{"formula": "Al₆N₂P₃As", "sg": "P3m1", "case": "P = 2 GPa", "xc": "B3LYP", "computed band gap [eV]": 0.75}
{"formula": "Ga₄AlInN₆", "sg": "Cmmm", "case": "+1.6% [001] uniaxial strain, lateral dimensions fixed", "xc": "HSE", "wavenumber of the lowest-lying optical phonon at the Brillouin zone centre (negative if imaginary) [cm-1]": -88.00}
{"formula": "LaPbBi₂", "sg": "P4/mmm", "xc": "r²SCAN", "remark": "doubtful", "DOS within ~0.2 eV of EF [states/eV per atom]": 0.603, "avg. Fermi velocity vF [10⁵ m/s]": 6.942}
{"formula": "β-lutetium disilicate", "case": "P = 3 GPa", "xc": "r²SCAN+D3(BJ)-ATM", "effective mass of electrons [m_e]": 0.49}
{"formula": "ordered Hf₀.₇₅Ti₀.₂₅TaSi", "sg": "Amm2", "case": "+2% (001) biaxial strain, out-of-plane dimension fixed", "xc": "HSE", "DOS within ~0.4 eV of EF [states/eV per atom]": 0.425, "total energy per atom referenced to zero strain [meV/atom]": 17.37, "mean biaxial stress (tension positive) [GPa]": 7.974}
{"formula": "Sr₂ZrPbO₆", "sg": "Pmna", "xc": "r²SCAN", "remark": "doubtful", "mh* (harmonic average over directions) [m_e]": 0.776}
{"formula": "PbZn₄Se₅", "sg": "I4̄m2", "xc": "r²SCAN", "E_f [eV per atom]": -0.72}
{"formula": "Eu6Pt2Au", "sg": "P-31m", "xc": "PET-OMat-S (machine-learned potential)", "volume per atom [A^3/atom]": 35.7}